Compound  Space group  System  Method  Remark  Calculated band gap Eg [eV]  experiment
trigonal CoCu2Al6  #164  -  rVV10  -  0.0  -
monoclinic GaAl5P6  #8  -  HSE06@PBE  -  2.6  -
cubic AgSn2  #225  -  GGA-PBEsol  -  0.0  -
cubic ScNi3  #221  -  GGA-PBEsol  -  0.0  -
Fe4O5  Cmcm  -  LDA+U  -  0.0  -
beta-SnSe  Cmcm  +0.8% biaxial strain in the (010) plane  LDA  doubtful  0.4  unstrained SnSe (orthorhombic distorted rocksalt): band gap 0.9 eV
NbWS2Te2  P-6m2  +0.75% shear strain between [11-20] and [0001]  r2SCAN+rVV10  -  0.0  -
CaAl2ZrO6  P4/mmm  -  mBJ  -  2.6  -